Computed values

Calculations on Na3PO3Se (R3c) with r2SCAN yield a mean Bader effective charge QB of Na of 0.88 e, a mean Bader effective charge QB of P of 3.19 e, a mean Bader effective charge QB of O of -1.61 e and a mean Bader effective charge QB of Se of -1.00 e.